Computed values

When Co substituting for C in SiC2N4 in Pn-3m (1 in 16) is calculated with r²SCAN, the lattice parameter a is 6.604 Å, the average of the 2 shortest interatomic distances from the doping site is 1.636 Å and the per-atom volume change ΔV/V_0 is -1.759 %.